Task: estimate the r²SCAN+U (on a learned potential's structures, which DFT didn't relax again where its forces were small, with any size correction from that potential's own relaxations) result for CuVO3 (R3c) (ion: O, by: vacancy, directions: 3).
Answer: migration barrier for O by vacancies in all three directions 0.47 eV

Task: estimate the r²SCAN (on a learned potential's structures, which DFT didn't relax again where its forces were small, with any size correction from that potential's own relaxations) result for brownmillerite-type C2A (remark: here with no correction for the supercell's size).
Answer: migration barrier for O by vacancies in all three directions 1.09 eV

Task: estimate the r²SCAN (on a learned potential's structures, which DFT didn't relax again where its forces were small, with any size correction from that potential's own relaxations) result for TiSr2GeO6 (Fm-3m, no. 225) (ion: O, by: vacancy, directions: 3).
Answer: migration barrier for O by vacancies in all three directions 0.68 eV

Task: estimate the r²SCAN (on a learned potential's structures, which DFT didn't relax again where its forces were small, with any size correction from that potential's own relaxations) result for Ti4Y3LuO14 (R-3m, no. 166) (ion: O, by: vacancy, directions: 3).
Answer: migration barrier for O by vacancies in all three directions 0.69 eV

Q: What does r²SCAN (on a learned potential's structures, which DFT didn't relax again where its forces were small, with any size correction from that potential's own relaxations) give for rhombohedral lanthanum gallium oxide (R-3c, no. 167) (ion: O, by: vacancy, directions: 3) (remark: here with no correction for the supercell's size)?
A: The migration barrier for O by vacancies in all three directions is 0.43 eV.

Task: estimate the r²SCAN+U (on a learned potential's structures, which DFT didn't relax again where its forces were small, with any size correction from that potential's own relaxations) result for Co3Sr4IO12 (R-3, no. 148) (ion: O, by: vacancy, directions: 3) (remark: here with no correction for the supercell's size).
Answer: migration barrier for O by vacancies in all three directions 0.11 eV

Task: estimate the r²SCAN+U (on a learned potential's structures, which DFT didn't relax again where its forces were small, with any size correction from that potential's own relaxations) result for VTiSr2O6 (I4/mmm, no. 139) (ion: O, by: vacancy, directions: 3) (remark: here with no correction for the supercell's size).
Answer: migration barrier for O by vacancies in all three directions 0.51 eV

Task: estimate the PBEsol (on a learned potential's structures, which DFT didn't relax again where its forces were small, with any size correction from that potential's own relaxations) result for ThTiO4 (I41/a) (ion: O, by: vacancy, directions: 3) (remark: here with no correction for the supercell's size).
Answer: migration barrier for O by vacancies in all three directions 0.95 eV